| formula | space group | method | remark | bulk modulus [GPa] |
|---|---|---|---|---|
| ordered Ba₂Mg₀.₅Zn₀.₅ | P4/mmm, tetragonal | HISS | - | 13 |
| CrNb₂CN₂ | Immm, orthorhombic | PBEsol | - | 291 |
| Au₂SbTe | P6̄m2, hexagonal | PBEsol | - | 97 |
| SrCu₂ | Fd3̄m, cubic | SevenNet-l3i5 (machine-learned potential) | - | 57 |
| RbAcSeTe | R3m | PBEsol | - | 28 |
| LaAuZn₂Ga | I4mm, tetragonal | MACE-MPA-0 (machine-learned potential) | - | 70 |
| Zn₂OS | I4̄2d, tetragonal | MACE-MPA-0 (machine-learned potential) | - | 86 |
| ZrAuAl | P6̄m2, hexagonal | PBEsol | - | 138 |
| ZnGaAlS3O | P1 | HISS | - | 67 |
| SrTaPt | P4/nmm, tetragonal | SevenNet-l3i5 (machine-learned potential) | doubtful: it relaxed to a cell whose proportions differ from the given one's by over 8% | 76 |
| RbAgTl₂BrCl₃ | Pm, monoclinic | PBEsol | - | 15 |
| B₄N₃P | Cm, monoclinic | PET-MAD-S 1.6+D3(BJ) (machine-learned potential) | - | 280 |
| NaAg3TiSe4 | P-43m | PET-OMAD-S (machine-learned potential) | - | 35 |
| Ti₂N₂O | I4/mmm, tetragonal | SevenNet-l3i5 (machine-learned potential) | - | 180 |
| Ti₂MoC₂Si | P6₃mc, hexagonal | PET-OMAD-S (machine-learned potential) | - | 199 |
| Ti₂WNi | P4/mmm, tetragonal | EAM (force field) | doubtful: it relaxed to a cell whose proportions differ from the given one's by over 8% | 163 |
| Ba₂FeLi | R3m, rhombohedral | PET-OMat-S (machine-learned potential) | not the ground state | 14 |
| Cu₂AuIn | P4/mmm, tetragonal | HISS | - | 118 |
| MgBeZn₂S₄ | R3m, rhombohedral | PET-OMat-S (machine-learned potential) | - | 68 |
| ScFe₄Au | F4̄3m, cubic | PBEsol | - | 163 |
| Ba₄Se₃SI₄ | C2, monoclinic | PET-OMat-S (machine-learned potential) | - | 19 |
| CsBrCl₂ | R3̄m, rhombohedral | vdW-DF2 | - | 15 |
| Sn₃InO | Pm3̄m, cubic | HSE06 | - | 63 |
| Ca₂RhNiZn | Imm2, orthorhombic | PET-OMat-S (machine-learned potential) | - | 66 |